Computed values

crystal & space group & system & theory & remark & result \\
\hline
Pca2_1 Hf$_{0.5}$Zr$_{0.5}$O$_2$ (101) slab in vacuum (4 cation layers) & - & spontaneous polarization along c, Hf and Zr on alternating atomic planes, 1 F⁻ per 37 Å² added at the positive surface with an equal number of O exchanged for F at the negative one & HSE06 on r2SCAN+rVV10 geometries & not checked against measurements; the bare film is only metastable & formation energy per surface charge pair from the bare film and HF, with H$_2$O as byproduct (negative values are favorable) -3.547 eV; ionisation energy change ΔIE from the bare film (bulk band-edge reference, two-face average) 1.33 eV \\
one F atom on a free-standing h-BN sheet, one layer thick, with a 21.8° tilt boundary of pentagonal and heptagonal rings containing B–B bonds & - & at the saddle point for crossing the sheet, with one of the relaxed defect's two inequivalent sides defined as upper & RPBE-D3(0) on r2SCAN+rVV10 geometries & bonds of the sheet break open & total magnetic moment μ$_{tot}$ (spin contribution) 1 Bohr magnetons \\
a-Ga-Zn-O (cation ratio Ga:Zn = 1:1) & - & Ga atom (with a share of the trapped electrons; neighbours O at 1.87, 1.89 and 2.07 Å; nearest metal Ga at 2.54 Å; 4.54 Å from the defect) at interstitial H (charge -1; as a hydroxyl; nearest metals Ga at 2.4 Å, Ga at 2.6 Å, Zn at 2.7 Å, Ga at 2.8 Å and Ga at 2.8 Å) & r²SCAN & such values missed their lab check; a learned potential made the glass; metals trap two of the electrons & ⁷¹Ga quadrupole coupling C_Q (eQV_zz/h) 26.4 MHz; asymmetry parameter of the nuclear quadrupole interaction 0.73 \\
RhSi & No. 198 & off-center C on Si's site & RPBE & not checked against measurements & ΔE$_f$ relative to the most stable C site (Si-rich limit set by E$_f$ = 0 for a native defect) 1.65 eV \\
β-Si$_3$N$_4$(0001) surface with 6.0 NH$_2$/nm² and 6.0 NH/nm² & - & reaction N-H* + SiH3(NEt2) → N-SiH3* + HNEt2 (first ligand exchange), calculated in a cell of 1.50 square nanometers & r2SCAN+rVV10 & this method missed its lab check on barriers & barrier height ΔE‡ referenced to the adsorbed reactant state 1.24 eV; energy of the transition state with respect to the infinitely separated reactants 0.70 eV; back-reaction barrier from the surface-bound products 1.38 eV; overall kinetic barrier (largest E$_{later}$ − E$_{earlier}$ over all pairs of states, counting desorption) 1.24 eV \\
α-Al$_2$O$_3$ & No. 167 & substitutional Y on the Al site paired with substitutional Ge on the Al site, in the q = -1 charge state & r²SCAN & - & mean Bader charge on 3 O atoms at 2.9 Å from the defect centre -1.62 e; q$_{Bader}$(O) for one atom 3.3 Å from the defect center -1.61 e; q$_{Bader}$(O) for one atom 3.5 Å from the defect center -1.64 e; q$_{Bader}$(O) for one atom 3.7 Å from the defect center -1.62 e; q$_{Bader}$(O) for one atom 3.9 Å from the defect center -1.67 e; q$_{Bader}$(O) for one atom 4.0 Å from the defect center -1.64 e \\
gaseous Cu(dmap)2 & - & name: bis(1-dimethylamino-2-propoxo)copper & G0W0@ωB97X-D3(BJ)//ωB97X-D3(BJ) & not checked against measurements & negative of the energy of occupied level 31 relative to vacuum, counted from the highest, degenerate levels grouped 13.4 eV; negative of the energy of occupied level 32 relative to vacuum, counted from the highest, degenerate levels grouped 13.7 eV; negative of the energy of occupied level 33 relative to vacuum, counted from the highest, degenerate levels grouped 13.9 eV; negative of the energy of occupied level 34 relative to vacuum, counted from the highest, degenerate levels grouped 14.2 eV; negative of the energy of occupied level 35 relative to vacuum, counted from the highest, degenerate levels grouped 14.3 eV; negative of the energy of occupied level 36 relative to vacuum, counted from the highest, degenerate levels grouped 14.3 eV \\
sodium-doped Hf$_{0.5}$Zr$_{0.5}$O$_2$ in the polar Pca2_1 phase, Na on 6.25% of cation sites with compensating V_O on 4.69% of O sites & - & fully relaxed, single Hf$_{15}$Zr$_{15}$Na$_2$O$_{61}$ SQS & HSE06 & not checked against measurements & bulk modulus (Voigt–Reuss–Hill average) 189 GPa; Hill average of the shear modulus, μ$_H$ 81 GPa \\
monoclinic ZrO$_2$ & - & substitutional C on the O site paired with substitutional Al on the Zr site, charge state +2, 3-fold coordinated O site, C1 symmetry & PBEsol at r2SCAN's lattice & - & average distance between the defect C atom and 2 neighboring O atoms 1.359 Å; average distance between the defect Al atom and 3 neighboring O atoms 1.876 Å \\
amorphous indium gallium zinc oxide with an atomic ratio of In:Ga:Zn = 1:1:4 & - & O atom (bonded to 1 In and 3 Zn; 3.47 Å from the defect) at an O vacancy with one H 4.2 Å away (charge -1; as H on metal; the missing O was bonded to 1 In and 3 Zn; the metals nearest to the vacant site are Ga at 1.5 Å, In at 1.8 Å, Zn at 2.5 Å, Zn at 2.6 Å and Zn at 3.3 Å) & r²SCAN & such values missed their lab check; a learned potential made the glass; metals trap two of the electrons, and in HSE06 such forms are almost never as stable as charge +1 & NQCC C_Q for ¹⁷O -1.80 MHz; asymmetry parameter of the nuclear quadrupole interaction 0.41 \\
hydroxylated (0001) slab of wurtzite ZnO (bridging OH: 5.6 nm⁻²) & - & C atom (in C2H5; bonded to 3 H and C) of reacted AlEt3 (split into C4H10Al (on O) and C2H5 (on Zn)), 0.92 nm⁻² coverage & r2SCAN on r2SCAN+rVV10 geometries & the slab has an unscreened polarization field; other products may be lower & initial-state Bader charge of C (no core hole) -0.01 e; C Bader charge (core-hole state, incl. hole charge) -1.09 e; ΔN$_{Bader}$ of the adsorbate (core-hole state minus ground state, overestimates charge transfer) 0.20 \\
elementary step Ru(acac)3* → Ru(CH$_3$C(O)CHC(CH$_2$)O)(acac)2* + H* on Ru(10$\bar{1}$5) with 4.1 CH$_3$ nm⁻² preadsorbed & - & 1.69 nm² cell, acac: acetylacetonate & harmonic transition-state theory on optB88-vdW//rev-vdW-DF2 & the same calculation in rev-vdW-DF2 missed its lab check on clean surfaces' barriers; may be too fast, as any rise to the separated fragments isn't counted & log10 of the rate constant of the forward reaction in s⁻¹ at 200 °C 3.5; log10 of the rate constant of the forward reaction in s⁻¹ at 300 °C 5.0; log10 of the rate constant of the forward reaction in s⁻¹ at 400 °C 6.1 \\
baddeleyite-type HfO$_2$ & - & O vacancy defect paired with substitutional Ca on the Hf site, O sublattice position coordinated by 3 Hf atoms, mean separation 2.08 Å, total spin magnetization 0 μB (charge state +2), 1 μB (charge state +1), metastable state of the +1 defect & DD-r2SCAN & one charge is never the lowest (negative U); the host also self-traps holes; such values missed their lab check & E$_{em}$ for hole capture at q = +1 (vertical, if radiative) 3.07 eV; vertical excitation energy from the VBM to the defect level, initial charge state +2 5.48 eV \\
dissociation of adsorbed Mo(cyclo[CCHCHCHCHCH]) into Mo* and cyclo[CCHCHCHCHCH]* on Mo(110) & - & - & harmonic transition-state theory on optB88-vdW//rev-vdW-DF2 & the same calculation in rev-vdW-DF2 missed its lab check on barriers; an adsorbate's ring lies on the surface, and has nearly left its metal & log10 of the rate constant of the forward reaction in s⁻¹ at 200 °C 7.5; log10 of the rate constant of the forward reaction in s⁻¹ at 300 °C 8.4; log10 of the rate constant of the forward reaction in s⁻¹ at 400 °C 9.1 \\
SiO$_2$/GaN (polar faces) & - & added Ge atom (bonded to 3 N at 1.99 to 2.08 Å; 0.4 Å into the GaN from the interface at the Ga face (0001) of GaN) at a Ga dangling bond (backed by three N) with Ge in place of the Ga (charge 0; 0.4 Å into the GaN from the interface at the Ga face (0001) of GaN) in a stack & HSE06 ΔSCF & atoms' shifts narrowly missed their lab check; one small model of the interface & ΔE$_B$(Ge 2p) relative to GeH$_4$(g) (solid from E$_{VBM}$ of GaN, gas from E$_{vac}$) -9.26 eV \\
antipolar orthorhombic (Pbca) HfO$_2$ doped with 3.12 cat.% Be, charge-compensated by oxygen vacancies on 1.56% of the O sites & - & film constrained in plane to the (111) net of the polar phase, biaxially strained by +2%, own lowest-energy orientation, alloy modeled by one Hf$_{31}$BeO$_{63}$ SQS & r2SCAN+rVV10 & - & cell volume per cation 33.75 Å^3; (σ$_{xx}$ + σ$_{yy}$)/2 with z along the plane normal, tensile positive 8.2 GPa \\
reaction SiH(CH3)3* → SiH(CH3)2* + CH3* on Ir(111) precovered with 2.5 Me-amd per nm² & - & 1.61 nm² cell, Me-amd: N,N'-dimethylacetamidinate & optB88-vdW//rev-vdW-DF2 & the same calculation in rev-vdW-DF2 missed its lab check on clean surfaces' barriers; the clean surface's value is doubtful; the clean surface's cell may differ in width & ΔE$_a$,app (covered − clean), with gas-phase reference states 0.73 eV \\
α-cristobalite SiO2(101) with 4.9 single silanols per nm² & - & reaction O-SiHMe2* + O3 → O-SiHMe(OOOMe)* (oxidant's insertion; following O-H* + SiH2Me2 → O-SiHMe2* + H2; the grafted Si is bonded to one O of the surface), 1.63 nm² cell & transition-state theory on r2SCAN+rVV10 & not checked against measurements; a lower path may exist; a spin crossing wasn't calculated; one determinant describes ozone poorly; other bonds change too & base-10 logarithm of the per-site rate (s⁻¹, per free site) of barrier crossing from the gas at 1 Torr and 100 °C -4.9; base-10 logarithm of the per-site rate (s⁻¹, per free site) of barrier crossing from the gas at 1 Torr and 200 °C -3.4; base-10 logarithm of the per-site rate (s⁻¹, per free site) of barrier crossing from the gas at 1 Torr and 300 °C -2.5; base-10 logarithm of the per-site rate (s⁻¹, per free site) of barrier crossing from the gas at 1 Torr and 400 °C -1.7; common logarithm of the rate constant in s⁻¹ for the adsorbed reactant to cross the barrier at 100 °C 0.6; common logarithm of the rate constant in s⁻¹ for the adsorbed reactant to cross the barrier at 200 °C 2.9 \\
free-standing (001) slab of antipolar orthorhombic (Pbca) HfO$_2$ with 6 cation layers & - & indexed using lattice parameters 10.0, 5.2 and 5.0 Å, nothing adsorbed, 2 Al-for-Hf substitution(s) with 1 O vacancy per 52 Å² cell, dopants at the film center & r2SCAN+rVV10 & not checked against measurements; the doped film is only metastable & mean change on doping in the bond vectors of cation layer 1, counted from the surface, mean of both faces 0.04 Å; mean change on doping in the bond vectors of cation layer 2, counted from the surface, mean of both faces 0.14 Å; mean change on doping in the bond vectors of cation layer 3, counted from the surface, mean of both faces 0.32 Å \\
short-circuited Pt(111)/Hf$_{0.5}$Zr$_{0.5}$O$_2$(111)/Pt(111) capacitor with the film in the ferroelectric Pca2_1 phase & - & 6 cation planes thick, ordered alloy, fcc Pt strained to fit the film, abrupt single-domain model, polarization counted from cubic fluorite, polarized from bottom to top, with one O vacancy just under cation plane 6 from the bottom (by its place in the cubic fluorite), on a site that is threefold in the bulk, one per 45 Å², neutral cell & PBEsol with a finer k-mesh on r2SCAN+rVV10 geometries & not checked against measurements; an electrode reconstructed; the vacancy moved to another sort of site, and these values are for that one & uncorrected vacancy formation energy referenced to O$_2$ at 0 K 2.53 eV \\
bixbyite Y$_2$O$_3$ & - & substitutional Hf on the Y site paired with substitutional Al on the Y site, charge 0, C1 symmetry, local vibrational mode: the 2nd highest of 2 found about its light atoms, mainly a stretch of O-Al & HSE06 at r2SCAN's lattice & its lab check passed, but had no case like this & harmonic wavenumber 667 cm^-1 \\
a-Ga-Zn-O (cation ratio Ga:Zn = 2:1) & - & O atom (bonded to 3 Ga; to 2 Ga and 1 Zn without the defect; 2.40 Å from the defect) at an O vacancy (charge +2; the missing O was bonded to 2 Ga and 1 Zn; nearest metals Ga at 1.9 Å, Ga at 2.0 Å, Zn at 2.0 Å, Zn at 3.2 Å and Ga at 3.3 Å) & LAK on r2SCAN geometries & such values missed their lab check; a learned potential made the glass; includes a lasting rearrangement of the glass & NQCC C_Q for ¹⁷O 4.05 MHz \\
otherwise clean InSb(110) & - & reaction C2H5* + H* → C2H6(g) (recombinative desorption) at two top atoms that face each other across a trough (In-C2H5 and Sb-H), 1.80 nm² cell & r2SCAN+rVV10 & - & change in activation barrier due to zero-point energy -0.05 eV; zero-point correction to ΔE$_{rxn}$, to the separated products 0.11 eV \\
gas-phase silyl group transfer between WOF$_4$ and SiHCl$_3$ producing WO(SiCl$_3$)F$_3$ and HF & - & - & transition-state theory with Eckart tunneling on PBE0-D3(BJ)//ωB97X-D3(BJ) (ωB97X-V for some structures) & not checked against measurements & log10 rate constant (cm3 molecule-1 s-1, 100 °C, high-P limit) -41.1; log10 rate constant (cm3 molecule-1 s-1, 200 °C, high-P limit) -35.6; log10 rate constant (cm3 molecule-1 s-1, 300 °C, high-P limit) -31.9; log10 rate constant (cm3 molecule-1 s-1, 400 °C, high-P limit) -29.3 \\
Σ13 (320)[001] symmetric tilt grain boundary in fcc Cu & - & normal tension at 0 K with lateral dimensions held fixed, 50-site periodic bicrystal 3.6 Å wide at its narrowest, boundaries 13 Å apart & GGA-PBEsol & not checked against measurements & σ$_{ideal}$/σ$_{ideal}$,bulk − 1, bulk pulled the same way in its primitive cell -13.7 % \\
hexagonal La$_2$O$_3$ & No. 164 & substitutional Ni on the La site, overall spin moment 3 μB when the defect charge is 0, 2 μB when it is -1 & r²SCAN & the carrier changes its orbital on the way; such barriers missed their lab check, and real ones can be far lower & non-radiative electron-capture barrier by Marcus theory, starting from charge state 0 0.68 eV \\
AlAs & No. 216 & Mg on Al's site at the As core of the 90° Shockley partial, Burgers vector 1/6⟨112⟩, line along ⟨110⟩, glide plane (111), core structure: glide set, with the double-period reconstruction, one defect per 16.1 Å of line & HSE06 on r2SCAN geometries & not checked against measurements & most stable charge state at the dislocation core with the Fermi level at mid-gap -1 e; ground-state charge of the defect in bulk material away from the dislocation, E$_F$ at the middle of the band gap -1 e \\
Re_Ru substitutional defect in amorphous Ru$_{37}$Ta$_{37}$N$_{26}$ & - & mean of the per-site values & r²SCAN & not checked against measurements; a learned potential made the glass; only 2 sites gave a value; sites were chosen for an easy hop of the host's atom & vacancy-mediated migration barrier into an adjacent Ru vacancy 1.50 eV \\
MoP & No. 187 & dissolved Fe, rich limits from the elemental reference phases or the onset of spontaneous vacancy formation, neglecting secondary compound phases & r²SCAN & not checked against measurements & equilibrium E$_a$ for interstitial diffusion from the ground-state site, Mo-rich 3.69 eV; equilibrium E$_a$ for interstitial diffusion from the ground-state site, P-rich 5.10 eV \\
the aqueous oxidation of the Si-Si bond of SiF2-Si on an edge of a ten-atom cage cut from silicon and capped with H, as on a (100) face (a cluster model of silicon) by H2O2 with HCl & - & 3 further explicit waters, etchant at 1 mol/L, its parts already together, multistep oxidation & B3LYP-D4/C-PCM & this method missed its lab check & ΔG(lower → upper point) at T = 25 °C using the barrier-determining pair from ωB97M-V 70.1 kJ/mol \\
a-In-Ga-O (cation ratio In:Ga = 1:5) & - & O atom (bonded to 3 Ga; to 4 Ga without the defect; 2.08 Å from the defect) at an O vacancy (charge 0; the missing O was bonded to 3 Ga; nearest metals Ga at 1.7 Å, Ga at 2.2 Å, Ga at 2.2 Å, Ga at 3.4 Å and Ga at 3.5 Å) & HSE06 on r2SCAN geometries & such values missed their lab check; a learned potential made the glass; includes a lasting rearrangement of the glass & NQCC C_Q for ¹⁷O 5.54 MHz \\
RuAl & No. 221 & adsorbed atomic F on the (110) surface, bulk-terminated (5 4 $\bar{1}$) vicinal surface with [1$\bar{1}$1] steps and 10.9 Å wide terraces, F in a step site with 10.3 Å of step per F, coordinated to 1 Al and 1 Ru of the step edge & GGA-PBEsol & not checked against measurements & energy relative to the best terrace site, lower of 2 distinct values -0.69 eV; energy relative to the most stable terrace site (higher of 2 distinct values) -0.60 eV \\